Compound, Space group, Functional, Enthalpy of formation [eV atom⁻¹]
RuNiSi, "F4̄3m, cubic", SevenNet-l3i5 (machine-learned potential), 0.0
TiSiCO6, P2, DFT-PBE, -2.2